wurtzite Al0.75Sc0.25N with Zn on 8.33% of the cation sites and Ti on 8.33% of the cation sites (stress-free, one quasi-random Al28Sc12Ti4Zn4N48 cell) was studied in r²SCAN+rVV10, where its average Bader charge of Al equals 2.49 e, its average Bader charge of Ti equals 2.04 e, its average Bader charge of Sc equals 1.89 e, its average Bader charge of Zn equals 1.09 e and its average Bader charge of N equals -2.19 e.
oxygen-doped wurtzite Al0.75Sc0.25N (6.25% of the anion sites) with 2.08% compensating cation vacancies ((0001) film, equibiaxial strain -1%, one SQS realization, cell contents Al35Sc12N45O3) was studied in r²SCAN+rVV10, where its average Bader charge of Al equals 2.50 e, its average Bader charge of Sc equals 1.90 e, its average Bader charge of N equals -2.34 e and its average Bader charge of O equals -1.59 e.
Within r²SCAN+rVV10, AlN, layered hexagonal, buckling suppressed by constraint, Lu dopant on 33.3% of cation sites (epitaxial constraint: wurtzite-phase (0001), biaxial strain -1%, single quasirandom configuration, Al32Lu16N48) is found to have an average Bader charge of Al of 2.50 e, an average Bader charge of Lu of 1.90 e and an average Bader charge of N of -2.30 e.
Within r²SCAN+rVV10, lithium- and tantalum-codoped wurtzite AlN, with 16.7% and 16.7% of cation sites occupied, respectively (no applied stress, one SQS realization with cell contents Al32Li8Ta8N48) is found to have an average Bader charge of Al of 2.50 e, an average Bader charge of Li of 0.87 e, an average Bader charge of Ta of 2.54 e and an average Bader charge of N of -2.23 e.
Al0.75Sc0.25N (wurtzite), La content 16.7% of cation sites ((0001) film, equibiaxial strain +3%, one SQS realization, cell contents Al28Sc12La8N48) was studied in r²SCAN+rVV10, where its average Bader charge of Al equals 2.47 e, its average Bader charge of La equals 1.82 e, its average Bader charge of Sc equals 1.89 e and its average Bader charge of N equals -2.22 e.
calcium- and hafnium-codoped wurtzite AlN, with 25% and 25% of cation sites occupied, respectively (no applied stress, one SQS realization with cell contents Al24Ca12Hf12N48) was studied in r²SCAN+rVV10, where its average Bader charge of Al equals 2.48 e, its average Bader charge of Ca equals 1.44 e, its average Bader charge of Hf equals 2.29 e and its average Bader charge of N equals -2.17 e.
Within r²SCAN+rVV10, calcium- and hafnium-codoped wurtzite AlN, with 8.33% and 8.33% of cation sites occupied, respectively ((0001) film, equibiaxial strain -3%, one SQS realization, cell contents Al40Ca4Hf4N48) is found to have an average Bader charge of Al of 2.50 e, an average Bader charge of Ca of 1.42 e, an average Bader charge of Hf of 2.31 e and an average Bader charge of N of -2.39 e.
Within r²SCAN+rVV10, HfO2 in the polar orthorhombic Pca2_1 structure with Al replacing 6.25% and Ti replacing 3.12% of the cations, charge-balanced by vacancies on 1.56% of the O sites (no applied stress, one SQS realization with cell contents Hf29Al2TiO63) is found to have an average Bader charge of Al of 2.59 e, an average Bader charge of Hf of 2.73 e, an average Bader charge of Ti of 2.35 e and an average Bader charge of O of -1.37 e.